According to r²SCAN, an O atom (bonded to 1 In, 1 Ga and 1 Zn; 2.49 Å from the defect) at interstitial H (charge -1; as H on metal; nearest metals Ga at 1.7 Å, In at 2.0 Å, In at 2.4 Å, In at 3.2 Å and Ga at 3.4 Å) in low-density a-InGaZnO4 model with ρ = 4.75 g·cm⁻³ (remark: not checked against measurements; a learned potential made the glass; usually not the lowest form at this charge; without the cell's charged background, about 0.2 eV higher per unit of positive charge; with the core hole its sign may differ) has an initial-state O 1s binding-energy shift (relative to its element's mean in the defect-free film) of -0.35 eV and an initial-state O 1s binding-energy shift (relative to the same atom without the defect) of -0.56 eV.